Simulation summary

Calculations on HfZr3N4 (Pm-3m) with DFT-PBEsol yield a Hill-averaged Poisson ratio of 0.250, a longitudinal sound speed in the polycrystalline material of 7.396 km s⁻¹, a shear sound speed (polycrystalline) of 4.269 km s⁻¹ and a Debye temperature from elastic constants of 621.7 K.
Calculations on CrTe2 (Pa-3) with WC yield a calculated electronic band gap of 0.00 eV.
Calculations on Ga3AlP2As2 (Pmm2) (at 0.5 GPa) with DD-r2SCANH yield a calculated electronic band gap of 2.05 eV.
With vdW-DF-C09, we obtain for SrCa3O4 (Pm-3m) (+2% biaxial strain in the (001) plane) a calculated min. direct gap of 3.128 eV.